crystal; symmetry; case; theory; remark; net spin moment of the cell [μB]; largest spin moment on one atom [μB]
SnMn4O8; C2/m, No. 12; neutral point defect V_O (site 1 of 3), 26-atom cell; r²SCAN; not the ground state; 32; 3.506
chalcopyrite AgGaSe2; I-42d; Te substituting for Ga, 25% Te; r²SCAN; -; 1; 0.290
Fr2NaTlF6; Fm-3m; O substituting for F, 16.7% O; PBEsol; -; 1; 0.882
GaInO3 II; -; point defect Re_Ga, 25% Re; vdW-DF-cx; doubtful; 0.367; 0.269
RhNaFr2F6; Fm-3m, No. 225; point defect Ca_Na, 1 in 4; PBEsol; -; 1; 0.239
RaSb2O6; P-31m, No. 162; point defect Ge_Sb, 1 in 12; r²SCAN; -; 1; 0.137
ZnCd3S3Te; P3m1, No. 156; point defect Au_Zn, 1 in 4; PBEsol; doubtful: the moment doesn't fit the electron count, so bands are partly filled on this k-mesh; 0.545; 0.093
Sn3TiS8; R-3m, No. 166; neutral point defect Sn_i, 24-atom cell; optB88-vdW; doubtful; 0.188; 0.074